First-principles data

| Formula | Symmetry | Case | Method | Remark | Substitutional energy [eV] |
|---|---|---|---|---|---|
| SnGeSi | P3m1 | Al substituting for Ge (next to 3 Ge and 1 Sn), 1 in 8 | PET-OMat-S (machine-learned potential) | - | 0.08 |
| Hg2ZnTe3 (mercury zinc telluride) | No. 5 | In dopant on a Hg site, 1 in 8 | r2SCAN meta-GGA | doubtful: it includes the strain energy of another functional's geometry | 0.28 |
| SnSi2C3 | No. 44 | N dopant on a C site (4-fold site), 1 in 15 | DFT (PBE) | - | -0.60 |
| MoSeTe | No. 187 | vanadium dopant on a Mo site (next to 6 Se), 1 in 8 | optB88-vdW | doubtful: it includes the strain energy of another functional's geometry | -0.14 |